DFT results

Q: What does PBEsol on r2SCAN geometries give for an interstitial Ni solute atom in organically modified silicate glass (SiCOH) with two methyl groups to every three Si (in charge state +1, mean value across supercells) (remark: not checked against measurements; the glass is a bond-switching model)?
A: The barrier for 10 Å migration out of its deepest site is 1.02 eV.

Task: estimate the HSE06 on r2SCAN geometries result for a Ga atom (neighbours O at 1.85, 1.85, 1.88 and 1.88 Å; nearest metal Ga at 3.02 Å; 2.41 Å from the defect) at an O vacancy holding two H (charge +1; as two H on metals; the missing O was bonded to 3 Ga and 1 Zn; nearest metals Ga at 1.8 Å, Ga at 2.0 Å, Ga at 2.4 Å, Zn at 2.5 Å and Ga at 3.5 Å) in a-InGaZnO (In:Ga:Zn = 1:4:1) (remark: a learned potential made the glass; the structure isn't a minimum in HSE06; this method's Ga and In couplings were 30 to 70% too small in two measured radicals; the isotropic part lacks core polarization; this form is never the stable one in HSE06).
Answer: Ga-69 isotropic HFCC -16.0 MHz, ⁶⁹Ga hyperfine tensor principal component with the smallest absolute value -15.4 MHz, intermediate-magnitude principal component of the gallium-69 hyperfine interaction -16.1 MHz and ⁶⁹Ga hyperfine coupling Azz (largest-magnitude principal value) -16.3 MHz

Q: What does DLPNO-CCSD(T)/CBS//B3LYP-D4 plus ωB97M-V/SMD solvation give for the reaction in which OH⁻ cleaves the Hf–N bond of Hf(OH)₃-NH₂, a model fragment of an oxidised hafnium nitride surface, in an aqueous medium (with 3 extra water molecules treated explicitly, 1 mol L⁻¹ etchant, via hydrolysis) (remark: this method missed its lab check; the change with temperature is unreliable; the metal has fewer neighbors than in many solids, so may react far more easily than its film; the metal may hold too few waters; ωB97M-V's barriers on metals are below measured ones)?
A: The per-bond log10 TST rate (rate in s⁻¹) for 1 M etchant at T = 80 °C is 5.3.

Q: What does r2SCAN+rVV10 give for a surface C atom (bonded to 3 H, and to N of the adsorbate; 1.9 Å above the adsorbate-free surface's top heavy atom) beside reacted N2O (turned into CH3N2O (with CH3 from the slab, on Si)) on α-cristobalite SiO₂(101) with a surface Si–CH₃ density of 4.9 nm⁻² (adsorbed at a surface density of 0.61 × 10¹⁴ per cm²) (remark: other products may be lower)?
A: The C–H bond length is 1.09 Å and the C–N bond length to the adsorbate is 1.46 Å.

Q: What does LAK on r2SCAN geometries give for an O atom (bonded to 1 Ga and 2 Zn at 1.86 to 2.00 Å) in InGaZnO₄ with an amorphous structure (defect-free, melt-quenched sample 1) (remark: such values missed their lab check; a learned potential made the glass)?
A: The ¹⁷O quadrupolar coupling constant C_Q is 4.00 MHz.

Q: What does B3LYP-D4/C-PCM give for the aqueous cleavage of the Al-N bond of Al(OH)2(H2O)-NHAl(OH)2(H2O) (a cluster model of AlN) by NH2OH (by its O) (3 further explicit waters, etchant at 1 mol/L, a path on which the metal first binds the new group) (remark: this method missed its lab check; the metal has fewer neighbors than in many solids, so may react far more easily than its film; the metal may hold too few waters; ωB97M-V's barriers on metals are below measured ones; forms with a further bridge, which can be much lower, were left out)?
A: The increase in Gibbs energy at 25 °C across the pair of points setting the barrier in ωB97M-V is 64.8 kJ/mol.

Q: What does PBEsol give for a Mo monomer on Os(0001) (remark: the same calculation in r2SCAN+rVV10 missed its lab check on barriers)?
A: The surface migration energy by the hopping mechanism, easiest direction is 0.618 eV.

Q: What does r2SCAN ΔSCF on r2SCAN+rVV10 geometries give for a Cl atom (bonded to Zr; accepting an H bond from N; one of 4 alike) of intact adsorbed ZrCl4 on AlN(0001) with 75% NH₂ and 25% NH₃ on the top-layer Al sites (adsorbed at a surface density of 1.00 × 10¹⁴ per cm²) (remark: its lab check passed, but had no case like this; the slab has an unscreened polarization field; the slab's own field lowers the top's lines by roughly 0.55 eV against the substrate's)?
A: The Cl 2p3/2 core-electron binding energy (CEBE) from the adsorbate-free substrate's vacuum level on a scale anchored to one measured line is 201.50 eV.

Q: What does RPBE + transition-state theory with r2SCAN vibrations give for the Co adatom on Si-terminated fluorite CoSi2(311) (bulk-truncated surface, most stable termination) (remark: the same calculation in r2SCAN missed its lab check on pure metals' adatoms; its lowest form is Si vacancy plus Si adatom plus Co adatom; the vibrations may not be converged with the k-points; the vibrations' electronic state is unsure; this ideal face wouldn't be stable in equilibrium)?
A: The log10 of the surface-defect hopping diffusivity in cm²/s at 300 °C, parallel to [01̄1] is -13.6, the lg(δD) for surface mass transport parallel to [01̄1], δD in cm³/s, T = 100 °C, stoichiometric crystal is -33.1, the lg(δD) for surface mass transport parallel to [01̄1], δD in cm³/s, T = 300 °C, stoichiometric crystal is -25.6 and the lg(δD) for surface mass transport parallel to [01̄1], δD in cm³/s, T = 400 °C, stoichiometric crystal is -23.4.

Q: What does transition-state theory with Eckart tunneling on r2SCAN-D4//ωB97X-D3(BJ) give for the gas-phase oxidative addition of NH₃ to Co(CH₂CHCH₂)(CO)₂ to form CoH(CH₂CHCH₂)(NH₂)(CO)₂ (remark: the same calculation in ωB97M-V missed its lab check on rates; may be far slower at low pressure)?
A: The decadic logarithm of the reaction rate constant in cm³ per molecule per second at 100 °C in the high-pressure limit is -31.6, the decadic logarithm of the reaction rate constant in cm³ per molecule per second at 200 °C in the high-pressure limit is -27.8, the decadic logarithm of the reaction rate constant in cm³ per molecule per second at 300 °C in the high-pressure limit is -25.2 and the decadic logarithm of the reaction rate constant in cm³ per molecule per second at 400 °C in the high-pressure limit is -23.4.

Task: estimate the LAK on r2SCAN geometries result for a Ga atom (neighbours O at 1.84, 1.85 and 1.87 Å; nearest metal Ga at 2.73 Å; 1.8 Å from the defect) with the most spin in its sphere at an O vacancy holding one H (charge 0; as H on metal; the missing O was bonded to 3 Ga; nearest metals Ga at 1.7 Å, Ga at 1.8 Å, Ga at 1.9 Å, Ga at 3.3 Å and Ga at 3.3 Å) in Ga₂O₃ with an amorphous structure (remark: a learned potential made the glass; this form is never the stable one in HSE06).
Answer: s-orbital spin population in the atom's PAW sphere 0.149 electrons, α minus β p-electron population in the atom's PAW sphere 0.127 electrons and d-projected spin population within the atomic PAW sphere 0.006 electrons

Q: What does ωB97M-V/SMD//B3LYP-D4 give for the first transition state in the aqueous cleavage of the Si-N bond of Si(NH2)2F-NHSiH3 (a cluster model of silicon nitride) by water (helped by acetic acid) (3 further explicit waters, etchant at 1 mol/L, associative path; at this point: Si-O forms)?
A: The Si-N Wiberg bond order (bond to the leaving group) is 0.81, the charge of the central Si in Knizia's intrinsic atomic orbital scheme is 1.85 e, the IAO charge q(N) of the leaving atom is -1.20 e and the WBI of the forming Si–O bond is 0.17.

Task: estimate the PBEsol ΔSCF on r2SCAN geometries result for an N atom (bonded to 5 Ti at 2.03 to 2.13 Å; 3.5 Å from the defect's centre; in the electrode's outer plane against the amorphous HfO2) at Si on Hf's site (3.4 Å into the amorphous HfO2 from the electrode's outer plane) in a stack of amorphous HfO2 and amorphous SiO2 between TiN(001) electrodes with 1.7 more O per nm² (remark: atoms' shifts narrowly missed their lab check; one small model of the interface; includes a wider rearrangement of the stack).
Answer: N 1s binding energy relative to the Fermi level, calibrated to one measured line 396.84 eV, shift in the nitrogen 1s binding energy from its average in the interior of the electrode in the structure without the defect -0.56 eV, initial-state part of ΔEB(N 1s) w.r.t. the mean EB of interior electrode sites with the defect absent -0.51 eV and core-hole relaxation part of the N 1s chemical shift with respect to the average line inside the electrode in the pristine structure -0.05 eV

Task: estimate the RPBE//rev-vdW-DF2 result for the CH₂CHCHCHCHCHCC* fragmentation step giving CHCHCHCC* + CH₂CHCH* on an Cu(111) slab (remark: not checked against measurements).
Answer: reaction energy at infinite separation of the adsorbed species 1.48 eV

Task: estimate the PBE0-D3(BJ)//ωB97X-D3(BJ) result for the exit-channel complex of the gas-phase MoOCl₃ + AlI₃ → MoOCl₂I + AlClI₂ ligand exchange (doublet state) (remark: not checked against measurements).
Answer: enthalpy relative to the separated reactants at 298 K -135.6 kJ/mol

Q: What does transition-state theory on rev-vdW-DF2//r2SCAN+rVV10 give for diethyl disulfide adsorbed on non-crystalline Si₃N₄ with 4.3 surface NH₂ and 4.3 surface NH per square nanometer (1.16 nm² supercell, gas pressure 10 Pa) (remark: not checked against measurements; one patch of a glass that a learned potential made; the slab has a lower form)?
A: The common logarithm of the fraction of sites occupied by the intact molecule at equilibrium at 250 °C, disregarding reactions is -7.4.

Q: What does r2SCAN+rVV10 give for Ta4 cluster on Ru(0001) (most favorable adsorption geometry found, cluster unreacted with the surface) (remark: this method missed its lab check)?
A: The energy released per atom when isolated adatoms aggregate into the cluster (positive if exothermic) is -0.12 eV, the binding energy of one atom to the rest of the adsorbed cluster, relative to an isolated adatom (positive if bound) is -0.21 eV, the formation energy per atom relative to the bulk metal is 0.37 eV, the energy released per atom on forming the adsorbed cluster from free gas-phase atoms (positive if exothermic) is 7.93 eV and the energy to split into supported clusters of 2 and 2 atoms is -0.06 eV.

Task: estimate the rev-vdW-DF2//r2SCAN+rVV10 result for SiBr₄ adsorbed on hydroxylated m-HfO₂(1̄11), 2.3 terminal + 2.3 bridging OH nm⁻² (molecular adsorption, coverage 0.76 nm⁻²) (remark: not checked against measurements; partly dissociated, with a bond stretched by over 18%; distant slab atoms move, so it may depend on the cell's size; at best metastable, as a reacted form is lower in r2SCAN+rVV10).
Answer: adsorption energy, defined as E(adsorbate/surface) − E(surface) − E(free adsorbate) -1.25 eV

Q: What does PBE0-D3(BJ)/SMD//B3LYP-D4 with no outer waters give for ligand exchange between [NbOF(OH)₃(H₂O)]⁻ and HF yielding [NbOF₂(OH)₂(H₂O)]⁻ and H₂O in aqueous solution (remark: not checked against measurements, and ωB97M-V/SMD's mean absolute error on binding constants is 8.1 log units)?
A: The base-10 logarithm of the equilibrium constant at 25 °C is 9.6.

Task: estimate the ωB97M-V//ωB97X-D3(BJ) result for gaseous ZnMe(NCO) (name: (isocyanato)(methyl)zinc).
Answer: weight of Zn-centered 4s orbitals in the relaxed anion's excess-electron orbital 47 %, weight of C-centered 2p orbitals in the relaxed anion's excess-electron orbital 13 %, weight of C-centered 2s orbitals in the relaxed anion's excess-electron orbital 5 %, share of the attached electron's orbital in the relaxed anion not accounted for by the isolated atoms' occupied shells 29 % and root-mean-square radius of the excess electron's orbital at the optimized anion geometry 2.3 Å

Task: estimate the ωB97M-V//PBE0-D3(BJ) result for the gas-phase reaction ScCp3 + NH3 → ScCp2(NH2) + CpH (remark: not checked against measurements; the barrier from the reactants' complex may be much higher).
Answer: ΔH‡ (298 K), one step, relative to separated reactants 29.2 kJ/mol, GTS − ΣG(separated reactants) at 298 K and 1 bar, one step 72 kJ/mol, GTS − ΣG(separated reactants) at 500 K and 1 bar, one step 102 kJ/mol and GTS − ΣG(separated reactants) at 700 K and 1 bar, one step 131 kJ/mol

Q: What does HSE06 + Boltzmann transport with a constant mean free path give for CuS2 (space group Pnnm) (r2SCAN structure, axes c < a < b) (remark: the same calculation in r2SCAN missed its lab check)?
A: The normal Hall coefficient at 295 K (low field along a, negative for n-type conduction) is 1.12 ×10⁻¹⁰ m³/C, the ordinary Hall effect (OHE) coefficient in a weak b-axis magnetic field at 295 K (negative for electrons) is 1.73 ×10⁻¹⁰ m³/C, the low-field ordinary RH (295 K, H ∥ c) is 2.36 ×10⁻¹⁰ m³/C and the ordinary ⟨RH⟩ (295 K, B → 0, orientation average) is 1.74 ×10⁻¹⁰ m³/C.

Task: estimate the LAK on r2SCAN geometries result for an O atom (bonded to 2 Ga and 2 Zn; 3.99 Å from the defect) at interstitial H (charge -1; as a hydroxyl; nearest metals Ga at 2.4 Å, Zn at 2.5 Å, Zn at 2.5 Å, Zn at 2.6 Å and Zn at 3.0 Å) in amorphous oxide of Ga and Zn in the atomic ratio 1:5 (remark: such values missed their lab check; a learned potential made the glass; it may ionize in a larger cell; metals trap two of the electrons, and in HSE06 such forms are almost never as stable as charge +1; includes a lasting rearrangement of the glass).
Answer: ¹⁷O quadrupolar coupling constant C_Q -2.30 MHz

Task: estimate the r2SCAN+rVV10 result for a slab of GaN(0001) passivated with OH on ¾ of its uppermost Ga atoms and H₂O on the remaining ¼, after one-for-one replacement of OH by Br to a coverage of 2.9 Br/nm² (cell area 1.05 nm²) (remark: a rebuilt layer, which a real surface needn't reach; the polar slab has an unscreened field; the starting surface has a lower form).
Answer: broken backbonds per supercell 3

Q: What does r2SCAN give for Sc-doped rocksalt AlN with 25% of the cation sites substituted (zero external stress, random alloy modelled by one Al₃₆Sc₁₂N₄₈ SQS) (remark: the same calculation in r2SCAN+rVV10 missed its lab check)?
A: The relative energy (wurtzite phase = 0) is 202.4 meV per formula unit.

Task: estimate the binary-encounter-Bethe (BEB) theory on Hartree-Fock orbitals with an ωB97M-V threshold result for gaseous Ir(Me-amd)2 (name: bis(N,N'-dimethylacetamidinato)iridium) (remark: not checked against measurements; Hartree-Fock's electronic state may differ from DFT's).
Answer: total electron-impact ionization cross section at 8 eV 0.618 Å², total electron-impact ionization cross section at 10 eV 1.99 Å², total electron-impact ionization cross section at 12 eV 3.70 Å², total electron-impact ionization cross section at 15 eV 6.84 Å², total electron-impact ionization cross section at 20 eV 14.0 Å² and total electron-impact ionization cross section at 30 eV 24.8 Å²

Q: What does rev-vdW-DF2 give for the band of the bend of SiH bonded to three Si (6 modes per cell) at the reacting site before the step SiHCl3(g) → SiHCl2* + Cl* (at two bonded surface atoms (bare Si and bare Si)) on Si(110) with adsorbed H covering the rest of the surface (simulation cell of 1.3 nm²) (remark: not checked against measurements)?
A: The integrated IR absorption intensity per cell, polarised along the surface normal is 3.2 km/mol.

Task: estimate the RPBE result for an isolated Mo adatom on Mo(110) with in-surface Bi at a concentration of 1/4 ML (remark: the same calculation in r2SCAN+rVV10 missed its lab check on metal adatoms; the adatom is metastable, as it's lower once it enters or rearranges the surface; the adatom is partly embedded, or the surface buckles under it; the added element's arrangement is assumed).
Answer: Eb of the adatom relative to the free atom (negative = bound) -3.620 eV

Task: estimate the r2SCAN + a Boltzmann size-effect model result for khatyrkite (copper dialuminide) (no grain boundaries, completely diffuse surface scattering, orientation average) (remark: not checked against measurements; its bulk resistivity comes from a calculation that missed its lab check).
Answer: line resistivity at 295 K (5 nm CD, aspect ratio 1) 21.2 μΩ cm, line resistivity at 295 K (10 nm CD, aspect ratio 1) 13.3 μΩ cm, line resistivity at 295 K (20 nm CD, aspect ratio 1) 9.29 μΩ cm and line resistivity at 295 K (50 nm CD, aspect ratio 1) 6.88 μΩ cm

Task: estimate the LAK on r2SCAN geometries result for a Ga atom (bonded to 5 O; to 4 O without the defect; 3.33 Å from the defect) at an O vacancy holding one H (charge +1; as H on metal; the missing O was bonded to 4 In; nearest metals In at 2.0 Å, In at 2.3 Å, In at 2.4 Å, In at 2.4 Å and In at 3.4 Å) in amorphous In-Ga-Zn oxide (In:Ga:Zn = 3:1:2) (remark: such values missed their lab check; a learned potential made the glass; the structure isn't a minimum in HSE06; includes a lasting rearrangement of the glass; the sign means little, as η is near 1).
Answer: C_Q(⁷¹Ga) 22.9 MHz

Task: estimate the r2SCAN ΔSCF on HSE06 geometries result for an O atom (bonded to 1 H at 1.01 Å, 1 Zn at 2.05 Å and 2 In at 2.19 to 2.34 Å; bonded to the added H; 4.0 Å into the amorphous In3GaZn2O8 from the interface) at an O vacancy with added 2 H (charge +4; 5.7 Å into the amorphous In3GaZn2O8 from the interface) in a stack of a-Al₂O₃/a-In₃GaZn₂O₈ stack (remark: atoms' shifts narrowly missed their lab check; one small model of the interface; includes a wider rearrangement of the stack; the passivant doesn't stay bonded at the defect; the defect has rebonded away from its first site).
Answer: O 1s core-level shift relative to the same atom in the defect-free structure 2.72 eV

Q: What does r2SCAN give for centrosymmetric orthorhombic (Pbcn) HfO₂ with Ti dopants on 12.5% of the metal sites (zero external stress, random alloy modelled by one Hf₂₈Ti₄O₆₄ SQS) (remark: not checked against measurements)?
A: The energy relative to the polar o-phase (Pca2_1) is -17.5 meV per formula unit.